Computed values

interstitial O at the asymmetric 22° grain boundary (10 -9 -1 7)/(5 -11 6 7) in hcp Ru, site ranked 26 of 136 from the most stable by a learned potential, 0.84 solute atoms per nm² | r2SCAN (remark: not checked against measurements; the solute changed the boundary's structure) | segregation energy, E_seg = E(segregated) − E(most stable site in bulk Ru) -2.01 eV